Calculated properties

clean Ru(0001), NH3 adsorbed, 1.01 nm² slab cell, gas phase at 10 Pa | transition-state theory on optB88-vdW//r²SCAN+rVV10 (remark: not checked against measurements) | log10 of the equilibrium fractional coverage by the intact molecule at 250 °C, ignoring reactions -0.9
rock-salt TiC Σ3 (22-1)/(001)[1-10] asymmetric tilt grain boundary | DFT (r2SCAN) | largest cavity radius, center to nearest nucleus 1.97 Å
Q³ α-cristobalite SiO2(101) surface (4.9 SiOH nm⁻²), band of the symmetric C-H stretch of CH3 bonded to C (mixed with the symmetric C-H stretch of CH2 bonded to two C; one mode per cell) at the reacting site after the step O-H* + Si(nPr)Cl3 → O-Si(nPr)Cl2* + HCl, slab model with a cell area of 1.6 nm² | r²SCAN+rVV10 (remark: such values missed their lab check in r2SCAN+rVV10; the product may have lower forms) | ω_harm 3010 1/cm | ν_anh (Morse estimate) 2882 1/cm | vibrational wavenumber in the harmonic approximation with hydrogen exchanged for deuterium 2163 1/cm
a-InGaZnO4 at a low density of 5.24 g/cm³, O atom (bonded to 1 In, 1 Ga and 2 Zn; 3.61 Å from the defect) at interstitial H (charge -1; as a hydroxyl; nearest metals Ga at 2.5 Å, Ga at 2.7 Å, In at 2.7 Å, Ga at 3.3 Å and Zn at 3.3 Å) | HSE06 on r²SCAN geometries (remark: such values missed their lab check; a learned potential made the glass; metals trap two of the electrons, and in HSE06 such forms are almost never as stable as charge +1; includes a lasting rearrangement of the glass) | ¹⁷O NMR quadrupolar coupling parameter C_Q 2.48 MHz
layered hexagonal (held flat) Al0.75Sc0.25N with Mg on 18.8% of the cation sites and compensating vacancies on 6.25% of the N sites, stress-free, one quasi-random Al27Sc12Mg9N45 cell | r²SCAN+rVV10 | effective coordination number around Al 4.3 | mean interatomic distance from Al to its bonded neighbors 1.956 Å | effective coordination number around Mg 4.0 | mean interatomic distance from Mg to its bonded neighbors 2.069 Å | effective coordination number around Sc 4.7 | mean interatomic distance from Sc to its bonded neighbors 2.111 Å
W2C [P-31m], Si migration by the vacancy mechanism, on W's site, paired with a vacancy of W | RPBE on r²SCAN geometries (remark: the same calculation in r2SCAN missed its lab check) | activation energy of diffusion at a fixed vacancy concentration 1.72 eV
gaseous [AlMe2Et]2 | PBE0-D3(BJ) | electric dipole moment 0.26 D | E(HOMO) -7.08 eV | theoretical E_gap (HOMO-LUMO) 6.71 eV | E_ZPVE 719.4 kJ/mol | standard molar entropy at 298 K 558 J/(mol K) | strongest IR band position (harmonic) 773 1/cm
Ni/Si-terminated L12 Ni3Si(100) with a flat, clean surface, primitive surface cell | LAK + Boltzmann transport (remark: the same calculation in r2SCAN missed its lab check on pure metals) | drift-momentum loss fraction 1 − p on electron scattering (specular = 0) 0.017 | surface-scattering contribution to the resistivity–thickness product per surface, thick-film limit 0.52 μΩ cm nm | diffuse scattering fraction 1 - p before relaxation (0 for specular scattering) 0.005 | thickness-normalised excess resistivity Δρ·d for one surface of a thick film, 100% diffuse scattering 30.33 μΩ cm nm